Calculated properties

formula & case & theory & remark & ⁶⁷Zn NQCC (C_Q) [MHz] & quadrupolar asymmetry parameter ηQ \\
\hline
InGaZnO4 in the amorphous phase & Zn atom (bonded to 4 O; 3.36 Å from the defect) at interstitial H (charge -1; as H on metal; nearest metals Zn at 1.7 Å, Ga at 1.7 Å, Zn at 2.7 Å, Ga at 3.2 Å and Ga at 3.2 Å) & r²SCAN & such values missed their lab check; a learned potential made the glass; usually not the lowest form at this charge & -23.6 & 0.36 \\